Computed values

* LiHg2BSe4 [I-4], ε_biax = +3% in the (001) plane: optB88-vdW energy relative to the unstrained structure 6.781 meV atom⁻¹, average in-plane stress (tensile positive) 1.431 GPa
* CdZn3Te3Se [Pmm2]: PBEsol (remark: doubtful) one-third of the trace of the high-frequency dielectric tensor 8.966, mean long-wavelength refractive index 2.994
* RuCu3Ni2 [P3m1]: PET-OMat-S (machine-learned potential) C44 55.87 GPa, ν (Hill average) 0.333, polycrystalline longitudinal sound velocity 5.371 km s⁻¹, transverse sound velocity v_t of the polycrystalline aggregate 2.688 km s⁻¹, θ_D^el 392.5 K
* SrCo3Ga2 [P6/mmm]: PBEsol softest optical mode frequency at q = 0 (negative if unstable) 66.69 cm^-1